Task: estimate the HISS result for a Si vacancy near the interface of SiO2 on Si(001) (model 3) (3.3 Å into the Si from interface 2, at a site bonded to 4 Si) (remark: one site in one model; shallow levels aren't counted; the defect moves or rebonds away from this site; a nearby site is lower; a lower state of another sort isn't counted).
Answer: stable charge with the Fermi level at the VBM of Si 1 e and stable charge with the Fermi level at the CBM of Si -2 e

Q: What does r²SCAN+rVV10 give for hydroxylated monoclinic HfO2(-111), with 2.3 terminal OH and 2.3 bridging OH per nm², after adsorbing 4.6 HCl per nm² (1.31 nm² cell) (remark: from a provisional projection)?
A: The mean H-O ICOHP (added H bonded to 1 O) is -8.77 eV and the mean H-O bond order ICOBI (added H bonded to 1 O) is 0.70.

Task: estimate the transition-state theory on optB88-vdW//r²SCAN+rVV10 result for the reaction O-H* + MoCp2H2 → O-MoH(C5H5)2* + H2 (MoCp2H2 = bis(cyclopentadienyl)dihydridomolybdenum) on amorphous SiO2 film surface with an areal OH density of 4.1/nm² (at a gas pressure of 10 Pa, in a 1.45 nm² simulation cell) (remark: r2SCAN+rVV10 missed its lab check on sticking probabilities; a higher saddle may lie on the way; one patch of a glass that a learned potential made; the adsorbed and transition states count from slightly different forms of the surface; the reference surface relaxed to a lower form; the slab has a lower form; the surface rearranged as it relaxed).
Answer: Arrhenius activation energy of the reaction from the adsorbed state (250 °C) 1.17 eV and log10 of the rate constant of the reaction from the adsorbed state in s⁻¹ (250 °C) 1.7

Q: What does HSE06 on r²SCAN geometries give for an O atom (bonded to 3 In and 1 Ga at 1.98 to 2.25 Å) in In-Ga-O in the amorphous phase (In:Ga at. ratio 3:1) (defect-free, melt-quenched sample 3) (remark: such values missed their lab check; a learned potential made the glass)?
A: The quadrupole coupling C_Q of ¹⁷O is -2.58 MHz.

Task: estimate the PBEsol + Boltzmann transport with a constant mean free path result for orthorhombic Cu2GeSe3 [Imm2] (r2SCAN structure, axes a < c < b) (remark: the same calculation in r2SCAN missed its lab check; it has a gap, or nearly one, in some functional, so may be no metal; a component's sign depends on the scattering that is assumed; so anisotropic that a polycrystal's value can lie far from the mean).
Answer: ordinary weak-field Hall coefficient at 295 K (negative if electron-like) (field along a) -43.3 ×10⁻¹⁰ m³/C, ordinary weak-field Hall coefficient at 295 K (negative if electron-like) (field along b) 26.4 ×10⁻¹⁰ m³/C, ordinary weak-field Hall coefficient at 295 K (negative if electron-like) (field along c) -44.4 ×10⁻¹⁰ m³/C and ordinary weak-field Hall coefficient at 295 K (negative if electron-like) (averaged over directions) -20.4 ×10⁻¹⁰ m³/C

Task: estimate the optB88-vdW//rev-vdW-DF2 result for the reaction CH3OH* → CH3O* + H* on Ru(0001) precovered with 1.3 PhEt per nm² (1.59 nm² cell, PhEt: ethylbenzene) (remark: not checked against measurements).
Answer: reaction energy (each species adsorbed separately) -0.61 eV

Task: estimate the ωB97X-D3(BJ) result for the gas-phase reaction WF6 + C6H5OH → W(OC6H5)F5 + HF (second reactant: a molecular model of a phenolic hydroxyl; surface modeled: an oxidised carbon mask, or a resist).
Answer: W-F distance (reacting bond in the first reactant) 1.84 Å, W-F Mayer bond order (reacting bond in the first reactant) 1.09, Hirshfeld charge on the W in the first reactant 0.99 e, H-O distance (reacting bond in the second reactant) 0.96 Å and H-O Mayer bond order (reacting bond in the second reactant) 0.96

Q: What does rev-vdW-DF2 give for a 2-atom Ag cluster on monolayer MoS2 (lowest form found, unreacted with the surface) (remark: the same calculation in r2SCAN+rVV10 missed its lab check)?
A: The binding energy per atom against isolated adatoms (positive if bound) is 0.52 eV, the energy to detach one atom as an isolated adatom is 1.04 eV, the energy per atom relative to the bulk metal is 1.53 eV and the binding energy per atom against free atoms (positive if bound) is 1.23 eV.

Q: What does HSE06 give for N on O's site in cubic Y2O3 [Ia-3] (charge +3, spin 1, about C1 symmetry, nucleus: Y with 5 O at 2.12 to 2.28 Å and 1 N at 2.68 Å, 2.68 Å from the atom with the most spin) (remark: this charge is never the stable one; the isotropic part lacks core polarization)?
A: The principal ⁸⁹Y hyperfine value (smallest in size) is -0.72 MHz, the principal ⁸⁹Y hyperfine value (middle in size) is -0.80 MHz and the principal ⁸⁹Y hyperfine value (largest in size) is -4.05 MHz.

Q: What does LC-ωPBE-D3(BJ)/SMD//B3LYP-D4 give for the aqueous cleavage of the Si-Si bond of SiH-Si under the dimer of a nine-atom cage cut from Si(100) and capped with H (a cluster model of silicon) by HF (1 M etchant, +3 explicit H2O, direct reaction, no adduct formed) (remark: this method missed its lab check; the change with temperature is unreliable; rough, as its top isn't a saddle)?
A: The log10 of the Eyring rate per bond in s⁻¹ (80 °C, 1 mol/L of etchant) is -8.5.

Q: What does r²SCAN with half a core hole give for an O atom (neighbours Zn at 1.92 Å (which has 4 O), In at 2.09 Å (4 O), In at 2.45 Å (6 O), In at 2.48 Å (5 O); 2.73 Å from the defect) at an O vacancy (charge +2; the missing O was bonded to 2 In and 1 Zn; nearest metals In at 2.2 Å, Zn at 2.3 Å, In at 2.4 Å, Ga at 3.2 Å and In at 3.5 Å) in amorphous InGaZnO4 of low density (4.75 g/cm³) (remark: such values missed their lab check; a learned potential made the glass; includes a lasting rearrangement of the glass)?
A: The shift of the onset of the O K-edge absorption (relative to the same atom without the defect) is -1.02 eV and the shift of the centroid of the O K-edge absorption (relative to the same atom without the defect) is -0.08 eV.

Q: What does r2SCAN give for a Na substitutional on Mg next to a N substitutional on O in MgO [Fm-3m] (charge +3, C1 symmetry, local vibrational mode: the 3rd highest of 3, mainly a stretch of Mg-N) (remark: its lab check passed, but had no case like this; may lie within the host's longitudinal optical band)?
A: The harmonic wavenumber is 732 cm-1 and the harmonic wavenumber (¹⁵N in place of ¹⁴N at the defect's N) is 728 cm-1.

Task: estimate the r2SCAN result for an Ga atom dissolved interstitially in amorphous Si3N4 (for q = 0, averaged over cells with only the lowest-energy site of each counted) (remark: not checked against measurements; a learned potential made the glass; the guest binds to a flaw of the glass in some cells; charge or spin leaves the guest in some cells).
Answer: solution energy (against bulk Ga) 1.59 eV and solution energy (against a free Ga atom) -1.25 eV

Task: estimate the r²SCAN+rVV10//rev-vdW-DF2 result for the splitting of the adsorbed amidinate complex Al(N(CH3)2)(Me-amd) into Al(Me-amd) and N(CH3)2 adsorbates on RhAl(110) terminated by aluminum and rhodium (Me-amd: N,N'-dimethylacetamidinate) (remark: the same calculation in rev-vdW-DF2 missed its lab check).
Answer: activation barrier from the adsorbed reactant 0.79 eV

Task: estimate the HSE06-D3//r²SCAN+rVV10 result for AlMe3 adsorbed on GaN(10-10), with one OH on each top Ga and one H on each top N (undissociated, 1.01 molecules/nm²) (remark: not checked against measurements; counts from the monomer, though the vapour can be largely dimers).
Answer: adsorption energy (negative if bound) -1.56 eV

Task: estimate the LC-ωPBE-D3(BJ)/SMD//B3LYP-D4 result for the aqueous cleavage of the Si-O bond of Si(OSiH3)2(OH)-OSiH3 (a cluster model of SiO2) by H2PO4⁻ (3 further explicit waters, etchant at 1 mol/L, associative path) (remark: this method missed its lab check; the change with temperature is unreliable).
Answer: log10 of the Eyring rate per bond in s⁻¹ (80 °C, 1 mol/L of etchant) 2.9 and log10 of the Eyring rate per bond in s⁻¹ (160 °C, 1 mol/L of etchant) 2.7

Task: estimate the r²SCAN with semicore states result for an O atom (bonded to 3 Ga at 1.86 to 1.89 Å) (the highest in coupling of 3 such) in Ga2O3 with an amorphous structure (defect-free, melt-quenched sample 1) (remark: such values missed their lab check; a learned potential made the glass).
Answer: quadrupole coupling C_Q of ¹⁷O 6.87 MHz

Q: What does r2SCAN give for an interstitial Rh atom in alpha-Al2O3 (total spin moment of 0 μB in the +3 charge state and 1 μB in the +2 charge state, with a metastable structure in the +3 charge state) (remark: from an extrapolated curve; such barriers missed their lab check, and real ones can be far lower)?
A: The classical capture barrier from the configuration-coordinate curves (electron capture at charge +3) is 1.80 eV.

Task: estimate the r²SCAN on r²SCAN+rVV10 geometries result for an unsupported 8-cation-layer Hf0.5Zr0.5O2 (-111) slab cleaved from the monoclinic P21/c phase (Hf/Zr alternating plane by plane, after adsorption of 4 H2O per side per 44 Å² cell) (remark: not checked against measurements).
Answer: energy relative to the bulk monoclinic (P21/c) phase and free H2O at 0 K -73.1 meV per cation

Task: estimate the optB88-vdW//r²SCAN+rVV10 result for an inhibitor layer of 1-octanethiol (bound by OctSH → C8H17S* + ½ H2) on pristine Mo(110) (cell footprint 1.54 nm²) (remark: r2SCAN+rVV10 missed its lab check on layers' densities and losses).
Answer: reaction energy per added molecule (from 0 to 0.7 per nm²) -3.26 eV, reaction energy per added molecule (from 0.7 to 1.3 per nm²) -3.44 eV, reaction energy per added molecule (from 1.3 to 2 per nm²) -3.07 eV, reaction energy per added molecule (from 2 to 2.6 per nm²) -2.84 eV, reaction energy per added molecule (from 2.6 to 3.3 per nm²) -2.96 eV and reaction energy per added molecule (from 3.3 to 3.9 per nm²) -3.62 eV

Q: What does scalar-relativistic r²SCAN give for the isolated neutral O–Pt diatomic system (best candidate found for the electronic ground state)?
A: The highest occupied orbital energy (1.1 Å apart) is -4.56 eV, the highest occupied orbital energy (1.2 Å apart) is -5.05 eV, the highest occupied orbital energy (1.3 Å apart) is -5.63 eV, the highest occupied orbital energy (1.4 Å apart) is -6.18 eV and the highest occupied orbital energy (1.5 Å apart) is -6.61 eV.

Task: estimate the r2SCAN result for an In atom (bonded to 5 O; 2.54 Å from the defect) at interstitial H (charge -1; as a hydroxyl; nearest metals Zn at 2.3 Å, In at 2.5 Å, Ga at 2.6 Å, In at 2.8 Å and In at 3.4 Å) in amorphous In-Ga-Zn oxide (In:Ga:Zn = 3:2:1) (remark: such values missed their lab check, which had only other elements; a learned potential made the glass; it may ionize in a larger cell; metals trap two of the electrons, and in HSE06 such forms are almost never as stable as charge +1).
Answer: quadrupole coupling C_Q of ¹¹⁵In -135 MHz and field-gradient asymmetry η 0.56

Q: What does r²SCAN+rVV10 give for a full inhibitor layer of phenylphosphonic acid (bound by PhPO3H2 → PC6H6O3* + ½ H2) on pristine W(110) (surface cell area 1.48 nm², 2.0 molecules nm⁻²) (remark: this method missed its lab check on layers' densities and losses)?
A: The mean reaction energy per molecule is -5.26 eV and the reaction energy of putting back the most weakly held molecule is -4.97 eV.

Q: What does ωB97M-V without VV10//ωB97X-D3(BJ) give for gaseous ReF4 (name: rhenium tetrafluoride) (remark: not checked against measurements)?
A: The mean static electronic polarizability is 5.96 Å³.